Simulation summary

NaCu4Se3 (P4/mmm, tetragonal); PW91; electronic DOS in a window of about ±0.2 eV centered on the Fermi energy: 0.371 states/eV per atom
PbFCl-type zirconium oxysulfide, -1% [110] uniaxial strain; PBE; wavenumber of the lowest-lying optical phonon at the Brillouin zone centre (negative if imaginary): 160.3 cm-1